compound & system & functional & remark & result \\
\hline
hydroxylated bixbyite In$_2$O$_3$(111) with 3.4 bridging OH/nm² & reaction O-InMe2* + OH → O-InMe(OH)* + Me (ligand's substitution by a radical; following O-H* + InMe3 → O-InMe2* + CH4; the grafted In is bonded to one O and one OH of the surface), slab model with a 1.78 nm² lateral cell & r2SCAN+rVV10 & - & Bader charge of reacting In (TS) 1.52 e; Bader charge of reacting C (TS) -0.26 e; Bader charge of reacting O (TS) -1.22 e \\
clean InP(110) & etch step *InCl + Cl2(g) → *InCl-Cl + Cl (on 1 P), where Cl is shared with In (Cl2 splitting its Cl-Cl bond; once the site has reacted with 1 Cl2), periodic surface cell, 1.47 nm² in area & r2SCAN+rVV10 & the saddle covers only a later part of the step & q$_{Bader}$(In, reacting atom) at the TS 1.27 e; q$_{Bader}$(P, reacting atom) at the TS -0.08 e \\